DFT results

| compound | symmetry | method | volume [Å^3/atom] |
|---|---|---|---|
| Li$_5$BO$_4$ | Aea2 | r²SCAN+rVV10 | 7.9 |
| TlPbBr$_3$ | R-3 | r²SCAN+rVV10 | 37.7 |